DFT results

## (001)-oriented rutile SnO2 surface, slab thickness = 9.6 Å
MACE-MPA-0 (machine-learned potential) results
surface energy: 1.77 J/m^2

## ordered AlP0.5As0.5 (No. 156), neutral vacant Al site (Va_Al) (next to 1 As and 3 P), 36-atom simulation cell
HSEsol results
calculated width of the largest electronic gap close to EF: 1.696 eV
calculated HOMO-LUMO energy gap ΔEHL: 0.259 eV
largest atomic spin magnetic moment: 0.248 Bohr magnetons